First-principles data

## tetragonal RuPt2Ni2Al5 (P4mm, #99), neutral Pt on the Ni site (14-fold site), 40 atoms/cell
r2SCAN meta-GGA results
average nearest-neighbor outward relaxation at the defect site: 0.041 Å
largest displacement magnitude among host-lattice atoms: 0.105 Å

## CuAl2-type FeGe2, Fe-site Os, 1/8 substitution
DFT-LDA results
electronic DOS in a window of about ±0.4 eV centered on the Fermi energy: 0.603 states/eV per atom
spin polarization ratio near the Fermi energy: -31.91 %
net spin magnetisation per cell: 7.648 μ_B
maximum local spin moment: 1.251 μ_B

## rhombohedral FeIr2Pd (R-3m, #166), (11-20) surface, slab thickness = 5.4 Å
vdW-DF results
magnetization M: 0.7 Bohr magnetons per atom

## FeCo3Pt4 (I4/mmm)
PBEsol+DMFT results
maximum PM-phase persistent d-shell moment: 2.887 μ_B
maximum equal-time d-shell moment: 3.052 μ_B

## tetragonal KAgC2 (P4/mmm, #123), neutral Ag monovacancy, 32 atoms/cell
r2SCAN meta-GGA results
net spin magnetisation per cell: 1 μ_B
maximum local spin moment: 0.156 μ_B

## tetragonal Cs2UO4 (I4/mmm, #139), (100) surface, slab thickness = 8.7 Å
r2SCAN meta-GGA results
valence band maximum below the vacuum level: 3.7 eV

## orthorhombic In2Au4BiSb (Amm2, #38)
r2SCAN meta-GGA results
volume: 22 A^3/atom

## orthorhombic SrYCuSeTe2 (Cmcm, #63), Cu-site Ni, 1/6 substitution
BEEF-vdW results
net spin magnetisation per cell: 1 μ_B
maximum local spin moment: 0.606 μ_B

## tetragonal Rb2CuAuI6 (I4/mmm, #139)
PET-OMat-S (machine-learned potential) results
ΔHf: -0.8 eV atom⁻¹

## Sc5IrZn4 (P4/mmm), (101) surface, 12.8 Å film
r2SCAN meta-GGA results
electron work function: 3.5 eV

## Y3MnAl3Si2 (P-62m), (10-10) surface, 17.7 Å film
DFT-LDA results
remark: not the ground state; doubtful: it includes the strain energy of another functional's geometry
surface energy: 1.7 J m⁻²

## PbSe2 (Pa-3), (110) surface, 10.1 Å film
DFT (PBEsol) results
mean nearest-neighbour (NN) spacing: 2.581 Å
z_max − z_min of the slab's atomic positions: 8.401 Å
minimum nearest-neighbour distance: 2.359 Å

## monoclinic Ga5N2P3 (Cm, #8)
r2SCAN meta-GGA results
lattice parameter along the a axis: 6.238 Å
b-axis lattice constant: 3.601 Å
c-axis length: 14.88 Å

## isokite (CaMgPO4F), neutral Ca monovacancy, 32 atoms/cell
DFT (PBEsol) results
net spin magnetisation per cell: 2 μ_B
maximum local spin moment: 0.196 μ_B

## trigonal RaCd2As2 (P-3m1, #164), (11-20) surface, slab thickness = 9.1 Å
r2SCAN meta-GGA results
surface energy: 0.5 J m⁻²

## MgPtCuIn (F-43m), (110) surface, 11.2 Å film
HSE06 hybrid DFT results
electronic DOS in a window of about ±0.2 eV centered on the Fermi energy: 0.293 states/eV per atom

## hexagonal ZnMoN2 (P6_3mc, #186), (11-20) surface, slab thickness = 7.2 Å
HSEsol results
calculated Eg^dir: 0.739 eV

## trigonal AlSiO3 (P-31m, #162)
DFT-LDA results
hole conductivity effective mass (directional harmonic mean): 0.831 m₀

## tetragonal Cs2NiH4 (I4/mmm, #139)
HSEsol results
calculated Eg^dir: 2.848 eV

## A15 V3Al, Al-site Nb, 1/8 substitution
r2SCAN meta-GGA results
ΔE_sub: 0.6 eV

## Ba2WO5 (Pnma), Mo substituting for W, 1 in 4
HSE06 hybrid DFT results
remark: doubtful: it includes the strain energy of another functional's geometry
ΔE_sub: 0.9 eV

## monoclinic ZrTeSe4 (P2/m, #10)
SCAN+rVV10 results
median optical excitation energy: 2.666 eV

## monoclinic TiCr2MnO8 (Cm, #8)
r2SCAN0 results
volume: 11 A^3/atom

## La2PdNi3As4 (P-4m2), neutral As-on-Ni antisite (4-fold site), 30-atom cell, from the pure elements
r2SCAN+rVV10 results
remark: doubtful: it includes the strain energy of another functional's geometry
formation enthalpy: 0.9 eV